Calculated properties

ZrTa2Mo (space group P4/mmm) | DFT-PBEsol | density of states within about 0.2 eV of the Fermi level: 1.212 states/eV per atom | mean Fermi velocity: 4.036 10⁵ m/s | shear modulus (Hill average): 42.89 GPa | Young's modulus (Hill average): 118.7 GPa | elastic constant C11: 285.4 GPa | elastic constant C12: 128.9 GPa
C2In2V3Zr (space group P3m1) | DFT-PBEsol | density of states within about 0.2 eV of the Fermi level: 0.688 states/eV per atom | shear modulus (Hill average): 91.84 GPa | Young's modulus (Hill average): 228.1 GPa | elastic constant C11: 256.7 GPa | elastic constant C12: 67.41 GPa | elastic constant C13: 104.1 GPa
InNiSn (space group Ima2), on the lattice of AgInSn | DFT-PBEsol | density of states within about 0.2 eV of the Fermi level: 0.681 states/eV per atom
VMo2S5Se (space group P3m1), on the lattice of WMo2S5Se | DFT (r2SCAN) | density of states within about 0.2 eV of the Fermi level: 0.123 states/eV per atom | spin polarisation near the Fermi level: -62.72 % | largest spin moment on one atom: 0.956 μB
Hf3InTi2 (space group Cmmm), at 6 GPa | DFT (r2SCAN) | density of states within about 0.2 eV of the Fermi level: 1.110 states/eV per atom
NbAl4 (space group R-3m) | AM05 | density of states within about 0.2 eV of the Fermi level: 0.549 states/eV per atom
AlBa2GaSn2Zn4 (space group Amm2) | BEEF-vdW (remark: doubtful) | density of states within about 0.2 eV of the Fermi level: 0.401 states/eV per atom
BaCuGe2 (space group R-3m) | DFT (r2SCAN) (remark: doubtful: the average over energy may be far from the value at the Fermi level itself, and can even change the other way) | density of states within about 0.2 eV of the Fermi level: 0.314 states/eV per atom
WRh (space group Pmma), +2.4% biaxial strain in the (010) plane, other dimensions held | DFT (r2SCAN) | density of states within about 0.2 eV of the Fermi level: 0.757 states/eV per atom | mean Fermi velocity: 5.134 10⁵ m/s | energy relative to the unstrained cell: 37.73 meV/atom | mean in-plane stress, positive in tension: 16.25 GPa
OsPd5 (space group Cmmm) | hybrid DFT (HSE06) | density of states within about 0.2 eV of the Fermi level: 0.757 states/eV per atom | shear modulus (Hill average): 91.53 GPa | Young's modulus (Hill average): 239.8 GPa | Poisson's ratio (Hill average): 0.310 | longitudinal speed of sound in a polycrystal: 4.928 km/s | transverse speed of sound in a polycrystal: 2.587 km/s
Ga2LaSc (space group P4/mmm) | r2SCAN+SOC | density of states within about 0.2 eV of the Fermi level: 0.565 states/eV per atom | mean Fermi velocity: 4.037 10⁵ m/s
TaPd6Sn (space group P4/mmm) | HISS | density of states within about 0.2 eV of the Fermi level: 0.345 states/eV per atom